Within r2SCAN meta-GGA, Ta3Fe2 (space group P4/mmm) is found to have an electrons per atom (filled shells, Ta 5d) of 4.0, a band centre from the Fermi level (filled shells, Ta 5d) of -2.56 eV, an electrons per atom (filled shells, Fe 3d) of 6.8 and a band centre from the Fermi level (filled shells, Fe 3d) of -2.21 eV. CsIrTeO6 (space group No. 74) was studied in r2SCAN meta-GGA, where its electrons per atom (filled shells, Cs 5p) equals 6.0, its band centre from the valence band top (filled shells, Cs 5p) equals -6.69 eV, its electrons per atom (filled shells, Ir 5d) equals 6.3, its band centre from the valence band top (filled shells, Ir 5d) equals -4.33 eV, its electrons per atom (filled shells, Te 5s) equals 0.7 and its band centre from the valence band top (filled shells, Te 5s) equals -10.77 eV. GdCrCl6 (space group C2) was studied in r²SCAN+U+rVV10, where its electrons per atom (filled shells, Gd 5d) equals 1.6, its electrons per atom (filled shells, Gd 4f) equals 7.1, its band centre from the valence band top (filled shells, Gd 4f) equals -3.31 eV, its electrons per atom (filled shells, Cr 3d) equals 4.4, its band centre from the valence band top (filled shells, Cr 3d) equals -1.98 eV and its electrons per atom (filled shells, Cl 3p) equals 5.4. Within r2SCAN meta-GGA, Fe2Ni5Ga (space group No. 69) is found to have an electrons per atom (filled shells, Ga 4p) of 2.8 and a band centre from the Fermi level (filled shells, Ga 4p) of -4.39 eV. ordered FrBr0.5Cl3.5 (space group No. 139) was studied in r²SCAN+rVV10, where its electrons per atom (filled shells, Br 4p) equals 4.3, its electrons per atom (filled shells, Cl 3p) equals 5.3 and its band centre from the valence band top (filled shells, Cl 3p) equals -1.79 eV. Within r2SCAN meta-GGA, La3Ni7Cu2 (space group R-3m) is found to have an electrons per atom (filled shells, La 5d) of 2.6, a band centre from the Fermi level (filled shells, La 5d) of -2.84 eV, an electrons per atom (filled shells, La 4f) of 0.3, a band centre from the Fermi level (filled shells, La 4f) of -1.95 eV, an electrons per atom (filled shells, Ni 3d) of 8.9 and a band centre from the Fermi level (filled shells, Ni 3d) of -1.81 eV. Ba3Pt2In9 (space group Immm) was studied in r2SCAN meta-GGA, where its electrons per atom (filled shells, Ba 5p) equals 5.9, its band centre from the Fermi level (filled shells, Ba 5p) equals -13.85 eV, its electrons per atom (filled shells, Pt 5d) equals 9.2, its band centre from the Fermi level (filled shells, Pt 5d) equals -2.96 eV, its electrons per atom (filled shells, In 5s) equals 1.2 and its band centre from the Fermi level (filled shells, In 5s) equals -5.59 eV. Gd3Rh2Cd3 (space group No. 189) was studied in r2SCAN meta-GGA, where its electrons per atom (filled shells, Cd 4d) equals 9.9 and its band centre from the Fermi level (filled shells, Cd 4d) equals -9.08 eV.